First-principles data

Calculations on Y,Ga-codoped polar orthorhombic (Pca2_1) ZrO2 with Y on 6.25% and Ga on 6.25% of the cation sites and compensating vacancies on 3.12% of the O sites (unstressed, one Zr28Y2Ga2O62 special quasi-random structure, single-domain, long axis labelled 1, positive 3 along the polarization relative to the fluorite parent phase) with r2SCAN+rVV10 (remark: not checked against measurements) yield a piezoelectric constant d31 of 9.3 pm/V, a piezoelectric constant d32 of -5.7 pm/V, a piezoelectric constant d15 of -0.2 pm/V and a piezoelectric constant d24 of 14.6 pm/V.